First-principles data

compound & space group & system & method & remark & surface energy [J/m²] \\
\hline
AgGaGeSe$_4$ & I$\bar{4}$ & (114) facet & r2SCAN+rVV10 & - & 0.6 \\
Zr$_5$Ge$_3$ & P6$_3$/mcm & (10$\bar{1}$0) facet & PBEsol & - & 2.1 \\
Ni3CdN & Pm-3m & (211) surface, no spin & r2SCAN & - & 1.7 \\
Nd$_4$PdO$_7$ & P$\bar{1}$ & (1$\bar{2}$0) facet & r2SCAN & - & 1.0 \\
TbY$_2$Pd & Pnma & (110) facet & r2SCAN & - & 1.1 \\
ordered Mg$_{0.25}$Cd$_{0.75}$S & P$\bar{4}$3m & (110) facet & r2SCAN+rVV10 & - & 0.6 \\
Hf$_2$ReOs & Fm$\bar{3}$m & (311) facet & r2SCAN & - & 2.8 \\
BaCa$_2$In$_6$O$_{12}$ & P$\bar{6}$ & (11$\bar{2}$0) facet & r2SCAN & - & 1.2 \\
AlI$_3$Cl$_6$ & C2/c & (301) facet & r2SCAN+rVV10 & - & 0.2 \\
AgZn$_2$InTe$_4$ & I$\bar{4}$ & (110) facet & r2SCAN & may be polar & 0.3 \\
Ir$_3$Ge$_4$ & Pnma & (011) facet & r2SCAN & - & 1.2 \\
BaSrMgWO$_6$ & F$\bar{4}$3m & (111) facet & PBEsol & - & 1.2 \\
ErAl2 & Fd-3m & (100) surface & r2SCAN & - & 1.5 \\
Sc3CuAl3Si2 & P-62m & (30-31) surface & r2SCAN & - & 1.6 \\
Na$_4$ThMo$_4$O$_{16}$ & I4$_1$/a & (101) facet & r2SCAN & - & 0.4 \\
Ni$_3$PdSi$_4$ & P2$_1$/m & (012) facet, non-spin-polarized & r2SCAN & - & 1.5 \\